1. β-Si$_3$N$_4$(0001) with surface group densities of 6.0 nm⁻² for OH and 6.0 nm⁻² for NH, etch step (*N)2(*NH)Si(OH) + H2O(g) + H2O(g) → (*N)2Si(OH)2···*NH2 + H2O(g) (H2O adding across the Si-N back bond (to *NH), with a second H2O as the proton's relay), 1.50 nm² cell: HSE06-D3(BJ)//r2SCAN+rVV10 (remark: one edge is a state of the slab's back; the surface is metastable, as it has a lower form) lowest unoccupied orbital energy ε$_{LUMO}$ of the slab relative to E$_{vac}$ (post-step, any volatile product removed) -1.75 eV